Simulation summary

We ran DFT (r2SCAN) on CdHgMg4S2Te3Se [No. 8] ((2,2) superlattice) and found that its atomic volume is 29.2 Å^3/atom.